beta-gallium(III) oxide, Au-for-Ga substitution (Au_Ga), on the Ga site with 6 O neighbours at a mean 2.00 Å, net spin 1 μB at charge +1 and 0 μB at charge 0
functional: HISS
remark: such values missed their lab check
vertical emission energy for radiative electron capture at charge state +1: 1.61 eV
E_opt (vertical), electron photoionization to the conduction band from charge 0: 4.18 eV

cubic yttria, interstitial O (Oᵢ), net spin 0 μB at charge +2 and 1 μB at charge +1
functional: DD-r²SCAN
remark: such values missed their lab check
vertical emission energy for radiative electron capture at charge state +2: 1.19 eV

zincblende zinc sulphide (space group F4̄3m), Ti-for-Zn substitution (Ti_Zn), net spin 1 μB at charge +1 and 2 μB at charge 0
functional: DD-r²SCAN
remark: such values missed their lab check
vertical emission energy for radiative electron capture at charge state +1: 1.53 eV
E_opt (vertical), electron photoionization to the conduction band from charge 0: 2.34 eV
vertical emission energy for radiative hole capture at charge state 0: 1.59 eV
Franck-Condon photoionization energy for hole release from charge +1: 2.40 eV

wurtzite aluminum nitride, Zn–H complex (Zn_Al–Hᵢ), net spin 1 μB at charge +1 and 0 μB at charge 0
functional: HSE06
remark: such energies were too low in their lab check
vertical emission energy for radiative electron capture at charge state +1: 4.91 eV
Franck-Condon photoionization energy for hole release from charge +1: 0.68 eV

bixbyite indium(III) oxide (space group Ia3̄), N–vacancy complex (N_O–V_In), on the In site with 6 O neighbours at a mean 2.19 Å, net spin 1 μB at charge +1 and 2 μB at charge 0, in a metastable form at charge +1
functional: r2SCAN
remark: one charge is never the lowest (negative U); the host also self-traps holes; such energies were too low in their lab check
vertical emission energy for radiative hole capture at charge state 0: 0.13 eV

cubic boron nitride (BN) (space group F4̄3m), C-for-N substitution (C_N), net spin 1 μB at charge 0 and 0 μB at charge -1
functional: HISS
remark: such values missed their lab check
vertical emission energy for radiative electron capture at charge state 0: 4.18 eV
E_opt (vertical), electron photoionization to the conduction band from charge -1: 6.15 eV
vertical emission energy for radiative hole capture at charge state -1: 0.50 eV
Franck-Condon photoionization energy for hole release from charge 0: 2.48 eV

4H-silicon carbide, Al–vacancy complex (Al_Si–V_Si), on the hexagonal site of Si and the quasi-cubic site of Si, net spin 2 μB at charge -1 and 3 μB at charge -2
functional: HISS
remark: the same atoms are lower as another defect; the spin is unsure; may be a broken-symmetry spin state; the pair isn't bound at some charges; such values missed their lab check
vertical emission energy for radiative electron capture at charge state -1: 1.25 eV
E_opt (vertical), electron photoionization to the conduction band from charge -2: 1.77 eV
vertical emission energy for radiative hole capture at charge state -2: 1.91 eV
Franck-Condon photoionization energy for hole release from charge -1: 2.44 eV

anatase titania, Fe-for-Ti substitution (Fe_Ti), net spin 4 μB at charge +2 and 3 μB at charge +1
functional: r2SCAN
remark: the same atoms are lower as another defect; the spin is unsure; such energies were too low in their lab check
vertical emission energy for radiative electron capture at charge state +2: 1.52 eV

monoclinic IGZO (InGaZnO₄) (space group P2/m), N–H complex (N_O–Hᵢ), with its cations ordered, on the O site with 2 Ga + 2 Zn neighbours at a mean 2.03 Å, net spin 1 μB at charge +1 and 0 μB at charge 0, in a metastable form at charge 0
functional: DD-r²SCAN
remark: one charge is never the lowest (negative U); the pair isn't bound at some charges; such values missed their lab check
vertical emission energy for radiative electron capture at charge state +1: 0.55 eV
E_opt (vertical), electron photoionization to the conduction band from charge 0: 3.19 eV
vertical emission energy for radiative hole capture at charge state 0: 0.90 eV
Franck-Condon photoionization energy for hole release from charge +1: 3.53 eV

HfZrO4 (space group Pc), Cr on Hf's site, net spin 2 μB at charge 0 and 3 μB at charge -1
functional: HISS
remark: the host also self-traps holes; such values missed their lab check
vertical emission energy for radiative hole capture at charge state -1: 0.54 eV
Franck-Condon photoionization energy for hole release from charge 0: 3.29 eV

zincblende gallium(III) phosphide (space group F4̄3m), Ga on the P site (Ga_P), net spin 3 μB at charge +1 and 2 μB at charge 0
functional: r2SCAN
remark: the spin is unsure; a lower electronic state was found; such energies were too low in their lab check
vertical emission energy for radiative electron capture at charge state +1: 1.39 eV
Franck-Condon photoionization energy for hole release from charge +1: 0.46 eV

C (space group Fd-3m), S on C's site next to interstitial H, net spin 0 μB at charge +1 and 1 μB at charge 0
functional: HISS
remark: such values missed their lab check
vertical emission energy for radiative electron capture at charge state +1: 1.01 eV
E_opt (vertical), electron photoionization to the conduction band from charge 0: 2.09 eV
vertical emission energy for radiative hole capture at charge state 0: 3.93 eV
Franck-Condon photoionization energy for hole release from charge +1: 5.01 eV

cubic boron arsenide, missing As atom (V_As), net spin 1 μB at charge 0 and 0 μB at charge -1
functional: r2SCAN
remark: the same atoms are lower as another defect; the spin is unsure; may be a broken-symmetry spin state; such energies were too low in their lab check
vertical emission energy for radiative electron capture at charge state 0: 0.55 eV
E_opt (vertical), electron photoionization to the conduction band from charge -1: 0.67 eV
vertical emission energy for radiative hole capture at charge state -1: 0.71 eV
Franck-Condon photoionization energy for hole release from charge 0: 0.82 eV

m-zirconium dioxide, Pd-for-Zr substitution (Pd_Zr), net spin 1 μB at charge -1 and 0 μB at charge -2, in a metastable form at charge -2
functional: HISS
remark: a lower electronic state was found; the host also self-traps holes; such values missed their lab check
vertical emission energy for radiative hole capture at charge state -2: 2.50 eV
Franck-Condon photoionization energy for hole release from charge -1: 4.79 eV

m-hafnia, N–N complex (N_O–N_O), on the O site with 3 Hf neighbours at a mean 2.08 Å and the O site with 3 Hf neighbours at a mean 2.08 Å, net spin 1 μB at charge +3 and 2 μB at charge +2, in a metastable form at charge +2
functional: HISS
remark: it has rearranged away from the named sites; such values missed their lab check
vertical emission energy for radiative electron capture at charge state +3: 2.19 eV
E_opt (vertical), electron photoionization to the conduction band from charge +2: 5.37 eV

wurtzite zinc(II) oxide, F–H complex (F_O–Hᵢ), net spin 1 μB at charge +1 and 0 μB at charge 0
functional: DD-r²SCAN
remark: one charge is never the lowest (negative U); the pair isn't bound at some charges; such values missed their lab check
vertical emission energy for radiative electron capture at charge state +1: 0.36 eV
E_opt (vertical), electron photoionization to the conduction band from charge 0: 3.10 eV
vertical emission energy for radiative hole capture at charge state 0: 0.25 eV
Franck-Condon photoionization energy for hole release from charge +1: 2.99 eV

wurtzite gallium(III) nitride, In–Zn complex (In_Ga–Zn_Ga), net spin 1 μB at charge 0 and 0 μB at charge -1
functional: DD-r²SCAN
remark: such values missed their lab check
vertical emission energy for radiative electron capture at charge state 0: 2.45 eV
Franck-Condon photoionization energy for hole release from charge 0: 1.24 eV

diamond cubic silicon, In–O complex (In_Si–Oᵢ), net spin 0 μB at charge +1 and 1 μB at charge 0
functional: r2SCAN
remark: one charge would lose its carrier to a band; such energies were too low in their lab check
vertical emission energy for radiative electron capture at charge state +1: 0.64 eV
Franck-Condon photoionization energy for hole release from charge +1: 0.13 eV

hexagonal lanthana (space group P3̄m1), Si-for-La substitution (Si_La), net spin 1 μB at charge 0 and 0 μB at charge -1, in a metastable form at charge 0
functional: DD-r²SCAN
remark: one charge is never the lowest (negative U); such values missed their lab check
vertical emission energy for radiative electron capture at charge state 0: 0.46 eV
E_opt (vertical), electron photoionization to the conduction band from charge -1: 3.23 eV